DFT results

Ga$_6$Al$_2$N$_3$As$_5$ (P1, triclinic), O-for-N substitution (ON) (site 2 of 3), 1 of 6 replaced | SevenNet-0 (machine-learned potential) | substitutional energy -2.56 eV
HfMn$_4$In (F$\bar{4}$3m, cubic), Zr-for-Hf substitution (ZrHf), 1 of 4 replaced | DFT-PBEsol | substitutional energy 0.01 eV
Na$_2$AcBiSe$_4$ (P2/m, monoclinic), Ba-for-Ac substitution (BaAc), 1 of 4 replaced | DFT-r2SCAN | substitutional energy 2.31 eV
NiSi2 (Fm-3m), Hf substituting for Ni, 1 in 8 | DFT-PBEsol | substitutional energy 2.81 eV
SrCuCrAs$_2$ (I$\bar{4}$m2, tetragonal), Zr-for-Sr substitution (ZrSr), 1 of 5 replaced | DFT-r2SCAN | substitutional energy 2.43 eV
MgLaPt (P4/nmm, tetragonal), Au-for-Pt substitution (AuPt), 1 of 8 replaced | MACE-MPA-0 (machine-learned potential) | substitutional energy 0.83 eV
Sn5Ge5Si2 (P3m1), Pb substituting for Ge (site 1 of 5), 1 in 15 | DFT-HSE06 | substitutional energy 0.67 eV
cubic Ti$_2$C, Ge-for-Ti substitution (GeTi), 1 of 32 replaced | r2SCAN+SOC | substitutional energy 2.91 eV